DFT results

Crystal	Space group	System	Functional	Remark	Result
KTlO	C2/m	+1.6% uniaxial strain along [100], other dimensions held	DFT (PBEsol)	-	calculated electronic band gap 1.09 eV
monoclinic Pt6Hf4CdMg3	Pm, No. 6	-	MS1	doubtful: it includes the strain energy of another functional's geometry	formation energy from the elements -0.89 eV atom⁻¹
Mn2NiMoO6	R3	at 2 GPa	hybrid DFT (HSE06)	doubtful	net magnetic moment μ 0.80 Bohr magnetons per atom
rhombohedral PtN2O2	R-3m, No. 166	-	MACE-MPA-0+D3(BJ) (machine-learned potential)	doubtful: it relaxed to a cell whose proportions differ from the given one's by over 8%	B_0 52 GPa
tetragonal Mn6C2O	P-421m, No. 113	-	HSE12	doubtful: it includes the strain energy of another functional's geometry	ΔE vs. P42/mnm order -55.36 meV atom⁻¹
orthorhombic Zr2SeS	Aem2, No. 39	-	DFT (PBEsol)	-	theoretical density 6.594 g/cc; mean nearest-neighbour distance 2.627 Å; unit-cell parameter a 7.267 Å; cell parameter along the b axis 7.205 Å; unit-cell edge length c 11.29 Å
Sn3SiS4Se4	P2/m	+1.5% biaxial strain in the (100) plane, other dimensions held	mBJ	-	electron effective mass 0.48 mₑ
monoclinic CdClI	P21/m, No. 11	+2.4% uniaxial strain along [001]	HSE12	-	calculated minimum vertical band gap 3.719 eV
cubic IrRe3	Pm-3m, No. 221	+1% biaxial strain in the (001) plane	PET-OMat-S (machine-learned potential)	-	strain energy per atom 4.199 meV atom⁻¹; direction-averaged in-plane stress σ_ip (positive for tension) 4.542 GPa
CoNi2In	P4/mmm	-	DFT (r2SCAN)	doubtful	C44 85.41 GPa; Voigt-Reuss-Hill Poisson ratio ν_VRH 0.351
orthorhombic Co7Ni2	Immm, No. 71	-	DFT (r2SCAN)	-	atomic volume 10.7 Å³/atom
orthorhombic PtCo2IrSi4	Pmmm, No. 47	-	DFT (r2SCAN)	-	formation energy from the elements -0.21 eV atom⁻¹
tetragonal Pb2CsF5	I4/mmm, No. 139	-	HSE06+BSE	-	n(589 nm) with excitonic effects 2.018
cubic Cu6SiO8	F-43m, No. 216	-	DFT (PBEsol)	-	density of states N(E) averaged over approximately E_F ± 0.4 eV 0.605 states/eV per atom; spin polarization around the Fermi energy 9.32 %; largest local spin magnetic moment μ_spin 0.419 Bohr magnetons
C3S8	P-1	at 1.5 GPa	r2SCAN+D3(BJ)	-	lowest zone-center optical phonon frequency (negative if imaginary) 47.79 cm-1
tetragonal VTaCu6Te8	P-4m2, No. 115	-	TASK	-	calculated minimum vertical band gap 1.186 eV
orthorhombic NiZr3Ge2Si2	Pmm2, No. 25	at 20 GPa	BEEF-vdW	-	density of states N(E) averaged over approximately E_F ± 0.2 eV 0.387 states/eV per atom
monoclinic GeCu2O4	C2/c, No. 15	-0.5% biaxial strain in the (110) plane	hybrid DFT (HSE06)	-	unit-cell parameter a 5.563 Å; unit-cell edge length c 9.837 Å; theoretical density 5.755 g/cc; mean nearest-neighbour distance 1.814 Å; minimum first-shell distance around Cu 1.936 Å; longest Cu bond length in the first coordination shell 1.946 Å
cubic NbAlMg2O6	Fm-3m, No. 225	-	DFT (LDA)	-	formation energy from the elements -2.76 eV atom⁻¹
monoclinic SO3	P21/c, No. 14	+3% biaxial strain in the (001) plane, other dimensions held	r2SCAN+D3(BJ)	-	median photon energy of the optical transitions 11.54 eV; strain energy per atom 2.065 meV atom⁻¹; direction-averaged in-plane stress σ_ip (positive for tension) 1.457 GPa
tetragonal BiNbTi	P4/nmm, No. 129	-	HISS	-	lowest zone-center optical phonon frequency (negative if imaginary) 80.23 cm-1
rock-salt YTe	-	-	DFT (LDA)	-	density of states N(E) averaged over approximately E_F ± 0.2 eV 0.521 states/eV per atom; mean carrier speed at the Fermi energy 8.496 10⁵ m/s
hexagonal AlCu2Ti	P63/mmc, No. 194	+1.5% biaxial strain in the (0001) plane	DFT (LDA)	-	density of states N(E) averaged over approximately E_F ± 0.2 eV 0.444 states/eV per atom
orthorhombic NbCr2TiO8	C222, No. 21	on the lattice of TiV2NbO8	hybrid DFT (HSE06)	-	calculated electronic band gap 0.00 eV